According to r²SCAN, EuYON in P4/nmm has a formation energy from the elements of -2.48 eV/atom.